[r2SCAN] BaTe3O7 (P2_1/c), calculated at 300 K: cubic forces at classical thermal displacements percent of harmonic = 15, four phonon percent of heat carrying phonons scattering = 9, tunnelling percent of conductivity = 41
[r²SCAN+rVV10] CrSBr (Pmmn), calculated at 300 K: cubic forces at classical thermal displacements percent of harmonic = 16, four phonon percent of heat carrying phonons scattering = 10, tunnelling percent of conductivity = 1
[r²SCAN+U] Ca2AlVO5 (Cm), calculated at 600 K: cubic forces at classical thermal displacements percent of harmonic = 21, four phonon percent of heat carrying phonons scattering = 20, tunnelling percent of conductivity = 40
[r²SCAN+rVV10] Ba3GeS5 (Pnma), at 300 K: cubic forces at classical thermal displacements percent of harmonic = 19, four phonon percent of heat carrying phonons scattering = 9, tunnelling percent of conductivity = 22
[r²SCAN+rVV10] Y2SeS2 (Immm), at 600 K: cubic forces at classical thermal displacements percent of harmonic = 24, four phonon percent of heat carrying phonons scattering = 24, tunnelling percent of conductivity = 4
[r²SCAN+U] brownmillerite Sr2MnAlO5, calculated at 300 K: cubic forces at classical thermal displacements percent of harmonic = 15, four phonon percent of heat carrying phonons scattering = 14, tunnelling percent of conductivity = 17
[r2SCAN] BaDy2CuO5 (Pnma), at 600 K: cubic forces at classical thermal displacements percent of harmonic = 21, four phonon percent of heat carrying phonons scattering = 10, tunnelling percent of conductivity = 26
[r2SCAN] KCuHfS3 (Cmcm), calculated at 300 K: cubic forces at classical thermal displacements percent of harmonic = 22, four phonon percent of heat carrying phonons scattering = 18, tunnelling percent of conductivity = 6
[r²SCAN+rVV10] BiScSe3 (R3m), calculated at 600 K: cubic forces at classical thermal displacements percent of harmonic = 26, four phonon percent of heat carrying phonons scattering = 11, tunnelling percent of conductivity = 8
[r2SCAN] ZnMoN2 (P63mc), at 600 K: cubic forces at classical thermal displacements percent of harmonic = 16, four phonon percent of heat carrying phonons scattering = 16, tunnelling percent of conductivity = 3
[r2SCAN] nordenskiöldine (CaSn(BO3)2), calculated at 300 K: cubic forces at classical thermal displacements percent of harmonic = 13, four phonon percent of heat carrying phonons scattering = 4, tunnelling percent of conductivity = 2
[r2SCAN] NdPS (Pnma), at 300 K: cubic forces at classical thermal displacements percent of harmonic = 17, four phonon percent of heat carrying phonons scattering = 4, tunnelling percent of conductivity = 3